Simulation summary

Task: estimate the r²SCAN result for BaBeF4 (barium tetrafluoroberyllate) (Pnma, no. 62).
Answer: effective mass of holes in the b direction 8.7 m_e, effective hole mass along the crystallographic c axis 22 m_e and hole eff. mass (a direction) 40 m_e

Task: estimate the r²SCAN+rVV10 result for Bi1 N1 Sr4 Te1 (Cmcm, no. 63).
Answer: effective hole mass along the crystallographic c axis 0.37 m_e, hole eff. mass (a direction) 0.44 m_e and effective mass of holes in the b direction 1.2 m_e

Task: estimate the r²SCAN+rVV10 result for As1 Cl6 Pb1 Rb1 (P312, no. 149).
Answer: hole effective mass in the ab plane 7.0 m_e and effective hole mass along the crystallographic c axis 3.5 m_e

Q: What does r²SCAN give for YOF (yttrium oxyfluoride) (Fddd, no. 70)?
A: The hole eff. mass (a direction) is 1.5 m_e, the effective hole mass along the crystallographic c axis is 1.9 m_e and the effective mass of holes in the b direction is 5.7 m_e.

Q: What does r²SCAN give for Cl1 O8 Sc1 Tc2 (P-3m1, no. 164)?
A: The hole effective mass in the ab plane is 5.5 m_e and the effective hole mass along the crystallographic c axis is 27 m_e.

Q: What does r²SCAN+U give for As2 Ca1 O7 V1 (P2_1/c, no. 14)?
A: The effective mass of holes in the b direction is 7.3 m_e and the hole eff. mass (a direction) is 10 m_e.

Task: estimate the r²SCAN+U result for Cr3 Na3 O8 V1 (C2, no. 5).
Answer: effective mass of holes in the b direction 5.5 m_e and mh* along [10−1] 35 m_e

Q: What does r²SCAN+rVV10 give for C6H18Cl4P2Si (P2_1/c, no. 14)?
A: The hole effective mass at 2 degrees from the crystallographic a direction is 30 m_e.